Computed values

Q: What does DFT-r2SCAN give for W-site V in amorphous W2C (mean over sites) (remark: a learned potential made the glass)?
A: The Bader charge of V is 1.13 e, the Bader volume of V is 9.6 Å³, the magnetic moment of V is 0 μB and the distance from V to its nearest atom is 2.09 Å.

Q: What does rev-vdW-DF2 give for scission of SiH3CH3* into CH3* and SiH3* on Si-terminated MoSi2 (112) in its tetragonal form, precovered with 12.1 O atoms per nm² (1.24 nm² cell) (remark: this method missed its lab check on clean surfaces' barriers; the layer has a lower arrangement that the search missed; the surface itself rearranges; may include a further rebuilding of the surface; only an estimate, as no saddle converged)?
A: The energy of the transition state relative to the gas-phase reactant is 0.70 eV.

Task: estimate the CCSD(T)//ωB97X-D3(BJ) result for the gas-phase dissociative ionization e⁻ + GaCl2(OiPr) → GaCl2⁺ + OiPr + 2 e⁻ (remark: not checked against measurements).
Answer: thermochemical threshold energy at 0 K 12.06 eV

Q: What does harmonic transition-state theory on optB88-vdW//rev-vdW-DF2 give for the reaction Al(dmap)I* → AlI* + dmap* on Al-terminated Ni2Al3(10-11) (dmap: 1-dimethylamino-2-propoxide) (remark: the same calculation in rev-vdW-DF2 missed its lab check on barriers; DFT didn't follow the whole path)?
A: The log10 of the forward rate constant in s⁻¹ (200 °C) is 3.7, the log10 of the forward rate constant in s⁻¹ (300 °C) is 5.3, the log10 of the forward rate constant in s⁻¹ (400 °C) is 6.5 and the log10 of the backward rate constant in s⁻¹ (300 °C, per site at unit coverages) is 5.8.